Computed values

Compound & Symmetry & System & Functional & Result \\
\hline
monoclinic SnW4S10 & Cm & 2D form, 2 monolayers & HISS & calculated smallest direct gap 0.220 eV \\
In2PbF4 & I4/mmm & - & HISS+SOC & calculated smallest direct gap 2.739 eV \\
CsAsH2 & Cm & (010) surface, 8.9 Å film & DFT-r2SCAN & calculated smallest direct gap 2.267 eV \\
KAgSe & P4/nmm & (100) surface, 17.8 Å film & DFT-HSE06 & calculated smallest direct gap 1.341 eV \\
Cd2SnGeAs4 & I-42m & (100) surface, 14.7 Å film & HISS & calculated smallest direct gap 0.557 eV \\
CaPtAs & Pmc21 & (110) surface, 7.8 Å film & HISS & calculated smallest direct gap 0.608 eV \\
monoclinic HgCu2GeS3Se & Cm & (010)-oriented surface, d_slab = 3.9 Å & DFT-HSE06 & calculated smallest direct gap 2.543 eV \\
Cs5HF4 & I4/m & (110) surface, 20.1 Å film & HSE12s & calculated smallest direct gap 3.649 eV \\
rhombohedral ZnCd4Se2Te3 & R3m & (11-20)-oriented surface, d_slab = 6.6 Å & DFT-PBEsol & calculated smallest direct gap 1.489 eV \\
orthorhombic PtNa2Se2 & Cmc21 & - & r²SCAN+rVV10 & calculated smallest direct gap 1.650 eV \\
monoclinic RuPSe & P21/c & (010)-oriented surface, d_slab = 11.8 Å & DFT-HSE06 & calculated smallest direct gap 0.890 eV \\
rhombohedral GeHfO3 & R3m & - & sX-LDA & calculated smallest direct gap 4.377 eV \\
GaLiSi2O6 clinopyroxene & C2/c & - & HISS & calculated smallest direct gap 7.793 eV \\
orthorhombic SrHN & Cmcm & (010)-oriented surface, d_slab = 12.6 Å & HISS & calculated smallest direct gap 2.152 eV \\
monoclinic FeSbSe & P21/c & (010)-oriented surface, d_slab = 12.1 Å & DFT-HSE06 & calculated smallest direct gap 1.204 eV \\
monoclinic LaRb3Cl6 & C2/m & (010)-oriented surface, d_slab = 8.0 Å & DFT-HSE06 & calculated smallest direct gap 6.015 eV \\
monoclinic ZnTlLiSe2 & C2/m & - & DFT-PBEsol & calculated smallest direct gap 1.485 eV \\
tetragonal TiBa2Se4 & I4/mmm & (100)-oriented surface, d_slab = 4.9 Å & DFT-PBEsol & calculated smallest direct gap 1.035 eV \\
tetragonal ZnCa4O5 & I4 & (100)-oriented surface, d_slab = 11.0 Å & DFT (LDA) & calculated smallest direct gap 2.485 eV \\
monoclinic HfSSe & C2/m & 2D form, 5 monolayers & HISS & calculated smallest direct gap 1.843 eV; hole mass (harmonic mean over directions) 0.224 m_e \\
monoclinic Bi2AgO3F & P21/m & (010)-oriented surface, d_slab = 3.5 Å & DFT-PBEsol & calculated smallest direct gap 2.604 eV \\
Sr4BiBr5 & C2/m & (010) surface, 9.2 Å film & DFT-HSE06 & calculated smallest direct gap 1.479 eV \\
LuCuZnAs2 & P3m1 & (11-20) surface, 4.0 Å film & DFT-r2SCAN & calculated smallest direct gap 1.554 eV \\
HfNH & F-43m & (110) surface, 7.0 Å film & GLLB-SC & calculated smallest direct gap 3.660 eV \\